Simulation summary

Calculations on TaNbN2 (space group P-3m1, #164) with GGA-PBEsol yield a K0 of 342 GPa.
Calculations on NiZrSi4 (space group P2/c, #13) with AM05 yield a density of electronic states g(E) within roughly 0.4 eV on either side of the Fermi level of 0.433 states/eV per atom.
Calculations on Co7Hf4Ge6 (space group Im-3m, #229) with GGA-PBE yield a V/N of 14.2 Å³/atom.
Calculations on a two-dimensional structure of HfSiTe (biaxial strain ε∥ = +2%) with GGA-PBEsol yield a mean in-plane stress (σxx + σyy)/2 (negative in compression) of 3.895 N/m.
Calculations on NbAu3Se4 (space group P-43m, #215) with r²SCAN yield a formation enthalpy of -0.38 eV atom⁻¹.
With r²SCAN, we obtain for Zn3P2 (space group Ia-3, #206) a unit-cell edge length a of 11.34 angstrom, a theoretical density of 4.702 g/cc, a mean NN distance of 2.356 angstrom, a minimum first-shell coordination distance d_min of Zn of 2.345 angstrom and a largest Zn–ligand distance in the first coordination shell of 2.672 angstrom. Experiment gives Zn3P2 (tetragonal, P42/nmc) a density of 4.54 g/cm³ (X-ray).
Calculations on AuBiH4 (space group Cmmm) (at 4 GPa) with optB88-vdW (remark: doubtful: it relaxed to a cell whose proportions differ from the given one's by over 8%) yield a V/N of 12.4 Å³/atom.
With r2SCAN+D4, we obtain for RbAsF6 (space group R-3, #148) a formation enthalpy of -2.67 eV atom⁻¹.
Calculations on SiSn (space group P3m1, #156) with GGA-PBE yield a unit-cell edge length a of 4.257 angstrom, a c-axis lattice parameter of 10.66 angstrom, a theoretical density of 4.372 g/cc and a mean NN distance of 2.587 angstrom.
Calculations on B4AsSb3 (space group P-4m2, #115) with GGA-PBE yield a V/N of 17.3 Å³/atom.
With r²SCAN, we obtain for Cr2SrAs2 (space group I4/mmm, #139) ([001] axis strained uniaxially by +1.2%) (remark: doubtful: it relaxed to a cell whose proportions differ from the given one's by over 8%) a V/N of 21.0 Å³/atom.
With r²SCAN, we obtain for ZnCdTe2 (space group P-4m2, #115) a calculated electronic band gap of 1.35 eV.
Calculations on GaAlPAs (space group Cm, #8) with PBEsol+D3(BJ) yield a calculated min. direct gap of 1.520 eV.
Calculations on L12 PdFe3 (3 GPa) with PW91 yield a density of electronic states g(E) within roughly 0.2 eV on either side of the Fermi level of 1.100 states/eV per atom, a mean Fermi velocity ⟨vF⟩ of 2.853 10⁵ m/s, a spin polarization near the Fermi level of -74.73 % and a largest on-site spin moment of 2.732 μB.
Calculations on Ga4SbAs2P (space group P-42m, #111) ((001) in-plane biaxial strain of +3%) with GGA-PBE yield an energy relative to the unstrained structure of 12.85 meV per atom and an average of the two in-plane principal stresses (tension taken as positive) of 2.757 GPa.
Calculations on HgMg3O4 (space group Cmmm, #65) ((100) in-plane biaxial strain of -1.5%) with GGA-PBE yield an energy relative to the unstrained structure of 4.117 meV per atom and an average of the two in-plane principal stresses (tension taken as positive) of -3.821 GPa.